Calculated properties

DFT-r2SCAN predicts that solute Zn atoms in ZrC (zirconium monocarbide) [Fm3̄m, No. 225] (rich limits set by the pure elements or spontaneous vacancies, ignoring other compounds) (remark: this method missed its lab check) has an equilibrium activation energy of diffusion by C vacancies, from its most stable site (Zr-rich) of 3.15 eV and an equilibrium activation energy of diffusion by C vacancies, from its most stable site (C-rich) of 4.30 eV.